Calculated properties

LuCo2B2 (I4/mmm, tetragonal), (116) surface, NSP calculation by DFT (r2SCAN) => surface energy per unit area 2.4 J/m2
TaIrGe (Pnma, orthorhombic), (100) surface by DFT (r2SCAN) => surface energy per unit area 1.9 J/m2
ScGe2 (Cmcm, orthorhombic), (151) surface by DFT-LDA => surface energy per unit area 1.4 J/m2
ZnIn4Al2SiP8 (P2, monoclinic), (010) surface by r2SCAN+rVV10 (remark: may be polar) => surface energy per unit area 1.1 J/m2
Lu2MoO6 (C2/c, monoclinic), (221) surface by DFT (r2SCAN) => surface energy per unit area 0.9 J/m2
In7SiCAs7S32 (P1, triclinic), (1-11) surface by r2SCAN+rVV10 => surface energy per unit area 0.4 J/m2
Co2Ni (Immm, orthorhombic), (101) surface by DFT (r2SCAN) => surface energy per unit area 2.2 J/m2
CsNb3O6 (Cm, monoclinic), (001) surface by r2SCAN+rVV10 => surface energy per unit area 0.4 J/m2